Crystal, Case, Theory, Remark, Result
Co substituting for Si at the Σ5 (210)[001] symmetric tilt grain boundary in fluorite NiSi2, "substituting for Si 2.3 Å from the boundary plane, one solute atom per 1.30 nm²", DFT (r2SCAN), not checked against measurements, segregation energy from a substitutional site in bulk NiSi2 (negative if bound) -0.19 eV
Cl substituting for Ni at the coincidence interface of Si-terminated NiSi2(111) with Si-terminated 3C-SiC(111), "one solute atom per 1.13 nm², matched at 9:13 surface cells, rotated by 13.9°, SiC strained by 2.9% and 2.9%", DFT (r2SCAN), "not checked against measurements; an idealized interface, with no sites tried inside the SiC; the solute relaxes over 1 Å off that site", segregation energy from a substitutional site in bulk NiSi2 (negative if bound) (most stable site) -2.71 eV